DFT results

formula & space group & functional & remark & result \\
\hline
monoclinic Cu₂CaSnSe₃S & Cm & HSE03 & doubtful & directionally averaged hole effective mass (harmonic mean) 0.613 m0 \\
Rb2InBiCl6 & R3 & PBEsol & - & directionally averaged hole effective mass (harmonic mean) 0.291 m0; VRH shear modulus G 5.01 GPa; polycrystalline Young's modulus (Hill) 13.66 GPa; single-crystal elastic constant C11 27.02 GPa; single-crystal elastic constant C12 17.11 GPa; single-crystal elastic constant C13 14.14 GPa \\
Na2ZnSiS4 & I-4 & PBEsol & doubtful & directionally averaged hole effective mass (harmonic mean) 0.709 m0 \\
tetragonal NaKSe & P4/nmm & LDA & - & directionally averaged hole effective mass (harmonic mean) 1.472 m0 \\